PtAu2Bi4 (space group Cmmm) | r2SCAN+rVV10 | width of the energy range where the principal components of Re ε differ in sign 0.00 eV | mean interband ε″ (800–2500 nm) 37
NbV$_2$Ru (space group P4/mmm) | r2SCAN | width of the energy range where the principal components of Re ε differ in sign 0.00 eV | mean interband ε″ (800–2500 nm) 58
Y$_4$AlSeS$_2$ (space group P2/m) | r2SCAN | width of the energy range where the principal components of Re ε differ in sign 0.00 eV | mean interband ε″ (800–2500 nm) 21
NbWMo (space group I4mm) | r2SCAN | width of the energy range where the principal components of Re ε differ in sign 0.00 eV | mean interband ε″ (800–2500 nm) 41